Compound, Symmetry, Case, Functional, Remark, Result
Al2BiO6Y, I-42m, -, DFT (r2SCAN), doubtful, hole mass (harmonic mean over directions) 1.339 m_e
C5Si4Sn, P3m1, -, DFT (r2SCAN), -, hole mass (harmonic mean over directions) 0.600 m_e
Cd2SSe, I212121, -1% equibiaxial strain in (001), DFT-PBEsol, -, "hole mass (harmonic mean over directions) 0.210 m_e; energy relative to the unstrained cell 0.891 meV/atom; mean in-plane stress, positive in tension -0.465 GPa"
sinoite (N2OSi2), -, "ε_[100] = -1%, uniaxial", DFT (LDA), -, hole mass (harmonic mean over directions) 2.278 m_e
LaO6RbSrTe, F-43m, 1.5 GPa, DFT-PBE, doubtful, hole mass (harmonic mean over directions) 1.957 m_e
RbLiSe2, P63/mmc, on the lattice of KLiSe2, DFT-PBEsol, -, hole mass (harmonic mean over directions) 0.872 m_e
Li4O10Si2TiZr, P4mm, -1.2% equibiaxial strain in (001), DFT-PBEsol, -, "hole mass (harmonic mean over directions) 1.555 m_e; energy relative to the unstrained cell 1.847 meV/atom; mean in-plane stress, positive in tension -2.337 GPa"
Al2InN3, Cc, -0.75% equibiaxial strain in (010), LAK, -, hole mass (harmonic mean over directions) 0.913 m_e
forsterite (Mg2O4Si), -, -, DFT-PBEsol, -, hole mass (harmonic mean over directions) 2.113 m_e
HgS5Zn4, R3m, +1.2% shear deformation between [0001] and [11-20], DFT-PBEsol, -, hole mass (harmonic mean over directions) 0.437 m_e; energy relative to the unstrained cell 0.227 meV/atom; shear stress 0.307 GPa
Br2MoO2, Cc, -, rev-vdW-DF2, doubtful, hole mass (harmonic mean over directions) 1.392 m_e
BiNbO6Pb2, Pmm2, -, mBJ, doubtful, hole mass (harmonic mean over directions) 1.459 m_e
F6Rb2Si, Fm-3m, in the unit cell of K2SiF6, DFT-PBEsol, doubtful, hole mass (harmonic mean over directions) 6.532 m_e
Ba2SrTi3O9, Amm2, -, DFT-PBEsol, doubtful, hole mass (harmonic mean over directions) 1.152 m_e
BaO3Ti, Pm-3m, in the unit cell of PbTiO3, RPBE, doubtful, hole mass (harmonic mean over directions) 1.073 m_e
O4SnZn2, Pbam, +1% equibiaxial strain in (001), DFT-PBEsol, doubtful, hole mass (harmonic mean over directions) 4.149 m_e